## monoclinic NaLaScNbO₆ in C2/m, #12, +3% uniaxial deformation along [100], cell otherwise fixed
DFT (PBEsol) results
remark: doubtful
electron effective mass: 0.84 electron masses

## HfNiGe in F-43m
WC results
electron effective mass: 0.62 electron masses

## tetragonal K₂TaSbO₆ in P4/mmm, #123
DFT (PBEsol) results
electron effective mass: 0.23 electron masses

## orthorhombic Ge₃Si₃N₈ in Imm2, #44, +3% biaxial strain parallel to (001), zero out-of-plane strain
PBE+D3 results
electron effective mass: 0.39 electron masses

## rhombohedral PbZnSSe in R3m, #160
GLLB-SC results
electron effective mass: 0.52 electron masses

## rhombohedral InGaAl₂O₆ in R3, #146
r2SCAN meta-GGA results
electron effective mass: 0.32 electron masses

## monoclinic Mg₂CdCaSe₄ in Cm, #8
DFT (PBEsol) results
electron effective mass: 0.19 electron masses

## monoclinic B₃N₂P in Cm, #8
GFN1-xTB (tight binding) results
remark: doubtful
electron effective mass: 2.23 electron masses